molybdenum adatom on the silicon-terminated (101) face of MoSi2 in the C11b structure, ideal surface with the energetically preferred termination by r2SCAN + transition-state theory with r2SCAN vibrations (remark: this method missed its lab check on pure metals' adatoms; this ideal face wouldn't be stable in equilibrium) => log10 of the defect diffusion coefficient along [010] in cm²/s at 300 °C -10.6
Al-Hf compound Al3Hf [I4/mmm, no. 139], interstitial Hf (Hf_i), TiAl3 prototype, Pearson symbol tI8 by RPBE + transition-state theory with r2SCAN vibrations (remark: the same calculation in r2SCAN missed its lab check on diffusion in compounds; its lowest form is Hf on Al's site plus Al interstitial; a lower path may exist) => base-10 logarithm of the point-defect diffusivity (cm²/s) at 300 °C for migration within the basal plane -15.2
the Zr adatom on Si-terminated C49 ZrSi2(130), ideal cut, lowest-energy termination by RPBE + transition-state theory with r2SCAN vibrations (remark: the same calculation in r2SCAN missed its lab check on pure metals' adatoms; its lowest form is Si vacancy plus Si adatom plus Zr adatom; a lower path may exist; may depend on the cell's size; uses lower magnetic states in which it wasn't relaxed; this ideal face wouldn't be stable in equilibrium) => log10 of the defect diffusion coefficient along [001] in cm²/s at 300 °C -10.2, log10 of the surface mass-transport diffusivity δD (cm³/s) at 100 °C along [001], stoichiometric crystal -43.7, log10 of the surface mass-transport diffusivity δD (cm³/s) at 300 °C along [001], stoichiometric crystal -31.6, log10 of the surface mass-transport diffusivity δD (cm³/s) at 400 °C along [001], stoichiometric crystal -28.3